Calculated properties

hafnium mononitride [Fm-3m], iron interstitial
functional: PBEsol on r2SCAN geometries
remark: not checked against measurements; it pushes an atom of N off its site
dissolution energy of Fe, referenced to bulk Fe: 6.97 eV

bare β-Si3N4 (0001) surface, surface Si atom (bonded to H and 3 N; 0.2 Å below the adsorbate-free surface's top heavy atom) beside reacted SiH2(NHtBu)2 (split into C8H19N2Si (on N and Si), H (on Si) and 2 × H (on N)), adsorption density 0.67 nm⁻²
functional: r2SCAN ΔSCF on r2SCAN+rVV10 geometries
remark: its lab check passed, but had no case like this; the surface is metastable, as it has a lower form; other products may be lower
E_B(Si 2p3/2) (adsorbate-free surface E_vac = 0, calibrated to one experimental line): 106.80 eV
Si 2p3/2 CLS relative to the substrate component: -0.01 eV
Si 2p3/2 initial-state shift vs. the substrate line: -0.14 eV
relaxation contribution to the Si 2p3/2 chemical shift with respect to the substrate peak: 0.13 eV

SiO2(101) (α-cristobalite, 4.9 single silanols/nm²), reaction O-Zr(C5H5)(NMe2)2* + H2O2 → O-Zr(C5H5)(NMe2)(OOH)* + HNMe2 (co-reactant's ligand exchange; following O-H* + ZrCp(NMe2)3 → O-Zr(C5H5)(NMe2)2* + HNMe2; the grafted Zr is bonded to one O of the surface), simulation cell of area 1.63 nm²
functional: r2SCAN+rVV10
saddle-point distance R(Zr···O) of the bond formed in the reaction: 2.40 Å
saddle-point distance R(H···O) of the bond formed in the reaction: 1.58 Å
saddle-point distance R(H···N) of the bond formed in the reaction: 1.43 Å
interatomic O-H distance at the TS for the shorter of two bonds that break: 1.01 Å
transition-state O-H bond length, longer of the two bonds broken: 1.11 Å
TS bond length of the scissile Zr-N bond: 2.19 Å

niobium(IV) carbide [Fm-3m], osmium interstitial
functional: DFT (r2SCAN)
remark: not checked against measurements
dissolution energy of Os, referenced to bulk Os: 8.73 eV

single Hf atom adsorbed at the B step edge (triangular microfacet) of Au(111)
functional: DFT (PBEsol)
remark: the same calculation in r2SCAN+rVV10 missed its lab check on barriers; it may sink or react before it hops
energy barrier for adatom hops across the upper terrace: 0.108 eV

amorphous InGaZnO4 with 6.9 OH per nm², band of the Si-O stretch of O bonded to Ga and Si (one mode per cell) at the reacting site before the step O-Si(SiCl3)Cl2* + H2O → O-Si(SiCl3)Cl(OH)* + HCl (earlier: Si2Cl6 binds at O-H and loses Cl as HCl; SiCl3 = trichlorosilyl), 1.2 nm² cell
functional: rev-vdW-DF2
remark: one small patch, and a learned potential made the glass
avg. bond length (stretching bonds): 1.605 Å

a-In–Ga–Zn–O with cation ratio In:Ga:Zn = 3:2:1, O atom (bonded to 3 In and 1 Ga; 3.12 Å from the defect) at interstitial H (charge -1; as H on metal; nearest metals In at 1.8 Å, In at 2.2 Å, Ga at 3.0 Å, Zn at 3.6 Å and In at 3.7 Å)
functional: LAK on r2SCAN geometries
remark: such values missed their lab check; a learned potential made the glass; usually not the lowest form at this charge; includes a lasting rearrangement of the glass
¹⁷O quadrupole coupling C_Q (eQV_zz/h): -2.93 MHz

hydroxylated α-Al2O3(0001) surface with 15.3 nm⁻² of bridging OH, reaction O-H* + O-Zr(OH)3* → (O)2Zr(OH)2* + H2O (condensation; following O-H* + ZrCl4 → O-ZrCl3* + HCl and then O-ZrCl3* + H2O → O-ZrCl2(OH)* + HCl and then O-ZrCl2(OH)* + H2O → O-ZrCl(OH)2* + HCl and then O-ZrCl(OH)2* + H2O → O-Zr(OH)3* + HCl; the grafted Zr is bonded to one O and two OH of the surface), simulation cell of area 1.37 nm²
functional: rev-vdW-DF2//r2SCAN+rVV10
remark: not checked against measurements
E_a: 0.63 eV
backward activation energy from the adsorbed product complex: 0.31 eV
maximum rise in energy from any state to a later one on the full reaction and desorption profile: 1.31 eV

diamond-cubic germanium, vanadium interstitial, at the measured lattice, charge +1, spin 2, about Td symmetry, nucleus: Ge with 4 Ge at 2.44 to 2.45 Å, 6.19 Å from the atom with the most spin, mean of 12 alike
functional: r2SCAN on HSE06 geometries
remark: a mean over unlike nuclei or directions
integrated spin magnetization in the atom's Voronoi volume: 0.005 electrons

reaction CH3OH* → CH3* + OH* on Ru(10-15) precovered with 1.8 (EtCp) per nm², A = 1.69 nm²
functional: rev-vdW-DF2
remark: this method missed its lab check on clean surfaces' barriers; only an estimate, as no saddle converged
E_a from the adsorbed reactant: 0.52 eV
activation barrier for the back reaction starting from separately adsorbed products: 1.86 eV

bilayer of H-MoSTe (S-Mo-Te from the bottom) sliding from AbA BcB to AbA CaC stacking, site letters run upward through the stack, cations lowercase and anions uppercase
functional: optB86b-vdW
remark: not checked against measurements; rough, as the gap is nearly or fully closed; sensitive to the choice of valence shells
interlayer binding energy (in AbA BcB stacking): 27.12 meV/Å²
interlayer sliding barrier, starting from the AbA BcB stacking: 27.76 meV per unit cell
sliding barrier per area (out of AbA BcB stacking): 2.875 meV/Å²
interlayer sliding barrier starting from the AbA CaC configuration: 9.90 meV per unit cell
peak interlayer shear stress (out of AbA BcB stacking): 679 MPa

titanium monoaluminide [P4/mmm], chlorine interstitial, in equilibrium with HCl and H2 at 1 bar each, compound phases excluded
functional: PBEsol on rescaled r2SCAN geometries
remark: not checked against measurements; run without spin, though r2SCAN would give the crystal moments
log10 of the equilibrium concentration of dissolved Cl in atoms per host atom at 100 °C: -39.6
log10 of the equilibrium concentration of dissolved Cl in atoms per host atom at 400 °C: -24.4
log10 of the equilibrium concentration of dissolved Cl in atoms per host atom at 800 °C: -17.2

wurtzite GaN [P63mc], Mn on Ga's site next to P on N's site, charge +2, spin 1, about C3v symmetry, nucleus: Ga with 4 N at 1.92 to 2.04 Å, 3.25 Å from the atom with the most spin, mean of 6 alike
functional: PBEsol on HSE06 geometries
C_Q(⁶⁹Ga): 26.8 MHz
integrated spin magnetization in the atom's Voronoi volume: 0.006 electrons

(-111) surface of monoclinic HfO2, originally clean, then Br-substituted (O replaced by 2 Br, 3.1 per nm²), recoil ejection of Hf from the surface, kick along the outward normal to the Hf atom, which has 5 Hf-O and 2 Hf-Br bonds to the surface and lies 2.43 Å below the highest atom, 1.31 nm² cell at 0 K, one trajectory after a recoil of 18.24 eV, the departing fragment being the kicked atoms with any ligands that hung on them, less any that have broken away
functional: r2SCAN molecular dynamics
remark: may be off, as the trajectory didn't conserve energy well
height gained by the departing fragment at t = 13.35 fs: 0.58 Å
height gained by the departing fragment at t = 24.68 fs: 1.02 Å
height gained by the departing fragment at t = 40.73 fs: 1.55 Å
height gained by the departing fragment at t = 58.73 fs: 2.02 Å
height gained by the departing fragment at t = 85.73 fs: 2.54 Å
height gained by the departing fragment at t = 121.73 fs: 3.03 Å

amorphous In-Ga-Zn oxide (In:Ga:Zn = 1:3:6), O atom (bonded to 1 In and 3 Zn; 3.44 Å from the defect) at interstitial H (charge -1; as H on metal; nearest metals Zn at 1.7 Å, Zn at 1.7 Å, Ga at 2.9 Å, Zn at 3.1 Å and Ga at 3.4 Å)
functional: HSE06 on r2SCAN geometries
remark: such values missed their lab check; a learned potential made the glass; usually not the lowest form at this charge; the sign means little, as η is near 1
¹⁷O quadrupole coupling C_Q (eQV_zz/h): -1.66 MHz

substitutional Si on the Hf site near the interface of orthorhombic Hf0.5Zr0.5O2(100) on amorphous SiO2, distance into orthorhombic Hf0.5Zr0.5O2 from interface 1: 4.5 Å, site with 7 O bonds
functional: hybrid DFT (HSE06)
remark: one site in one model; this method missed its lab check
effective U for charge state -1: -0.34 eV

uncoated RuAl(110) substrate, ordered monolayer of the thiol C11H24S (R-SH → RS* + ½ H2, R = undecyl), grafting density 5.32 molecules/nm², 2 per simulation cell
functional: optB88-vdW on rev-vdW-DF2 geometries
remark: not checked against measurements; r2SCAN+rVV10's magnetism here may be an artefact
SAM formation energy per molecule vs the unfunctionalized surface and gas-phase precursor (negative if exothermic): -3.16 eV

CH3 adsorbed on bare monoclinic ZrO2(-111), coverage 0.75 per nm², intact
functional: RPBE-D3//r2SCAN+rVV10
remark: not checked against measurements
adsorbate binding energy E_b (more negative = stronger binding): -0.42 eV

aluminium arsenide [F-43m], under [210] uniaxial tensile stress
functional: DFT (r2SCAN)
minimum Al–As distance at maximum stress among atoms that are neighbors in the unstrained crystal: 2.45 Å
maximum Al–As bond length at peak stress (bonds as defined in the unstrained crystal): 2.74 Å

(100) face of β-ZrF4, reaction Zr* + 4 F* + 2 CH3COOH(g) → Zr vacancy + ZrF2(CH3COO)2(g) + 2 HF(g) at a top Zr atom (originally bonded to 6 F), cell area 1.54 nm²
functional: r2SCAN+rVV10
remark: this method missed its lab check on which materials etch
overall reaction energy per atom removed: 3.62 eV

gas-phase reaction RuF3 + NH3 → RuF2(NH2) + HF
functional: transition-state theory on CCSD(T)//PBE0-D3(BJ)
remark: not checked against measurements; the saddle lies below the separated products; a ground state's spin is unsure; the program warned about an electronic state; the reactants first form a complex; the products need a change of spin; the barrier from the reactants' complex may be much higher
common logarithm of the pseudo-unimolecular rate constant in s⁻¹ at 300 °C with the co-reactant at 100 Pa: 6.7
common logarithm of the pseudo-unimolecular rate constant in s⁻¹ at 400 °C with the co-reactant at 100 Pa: 6.1

Re [P63/mmc], free-standing 0.72 nm thick (10-10) film, 6 atomic layers, both faces Re-terminated and cut 0.80 Å above the next layer, 300 K, current along [1-210]
functional: RPBE on rescaled r2SCAN geometries
remark: not checked against measurements
ballistic conductance per unit width: 12.3 G₀/nm
ballistic conductance per unit area: 1.32 ×10¹⁵ S/m²
ratio of ballistic conductance per cross-sectional area to that of the bulk: 1.20
conductivity relative to bulk at the same constant relaxation time: 1.08

a-In–Ga–Zn–O with cation ratio In:Ga:Zn = 2:1:2, In atom (bonded to 5 O; 3.23 Å from the defect) at interstitial H (charge -1; as H on metal; nearest metals Zn at 1.7 Å, Zn at 1.7 Å, In at 3.2 Å, In at 3.2 Å and Zn at 3.5 Å)
functional: DFT (r2SCAN)
remark: such values missed their lab check, which had only other elements; a learned potential made the glass; usually not the lowest form at this charge
indium-115 quadrupolar coupling C_Q: -210 MHz
electric-field-gradient (EFG) asymmetry η: 0.29

AlN(0001) with 0.75 F per top-layer Al atom, surface Al atom (bonded to F and 2 N, and to F of the adsorbate; 1.8 Å below the adsorbate-free surface's top heavy atom) beside reacted CF2 (split into C (on Al and N) and 2 × F (on Al)), adsorption density 1.00 nm⁻²
functional: r2SCAN+rVV10
remark: the slab has an unscreened polarization field; other products may be lower
bonded Al–F distance: 1.65 Å
distance from Al to its nearest bonded N neighbour: 1.82 Å
max. Al-N bond distance: 1.83 Å
Al–F bond length to the adsorbate: 1.87 Å